First-principles data

rev-vdW-DF2 gives the band of the Si-H stretch of SiH bonded to three Si (12 modes per cell) on H-passivated Si(110) surface with one H bonded to each top-layer Si (1.3 nm² supercell) (remark: not checked against measurements) an IIR per cell (E ⊥ surface) of 110 km/mol.

r2SCAN+rVV10 predicts that the band of the bend of OH bonded to Si (mixed with the Si-O stretch of OH bonded to Si; motion of the slab's own bonds; the higher in wavenumber of 2 such; one mode per cell) at the reacting site before the step O-H* + O-Hf(NEtMe)3* → (O)2Hf(NEtMe)2* + HNEtMe (earlier: Hf(NEtMe)4 binds at O-H and loses NEtMe as HNEtMe) on a-SiO2 (4.1 OH/nm²) (1.5 nm² supercell) (remark: not checked against measurements; one small patch, and a learned potential made the glass) has an IIR per cell (E ⊥ surface) of 0.2 km/mol.

PBEsol gives the band of the antisymmetric C-H stretch of CH3 bonded to N (the higher in wavenumber of 2 such; 3 modes per cell) at the reacting site after the step N-H* + SiMe2(NMe2)2 → N-SiMe(NMe2)2* + CH4 on (0001) face of beta-Si3N4 carrying 6.0 NH2 sites and 6.0 NH sites per nm² (1.5 nm² supercell) (remark: not checked against measurements; the product may have lower forms; rough, from few k-points) an IR intensity per cell summed over both in-plane directions of 42 km/mol.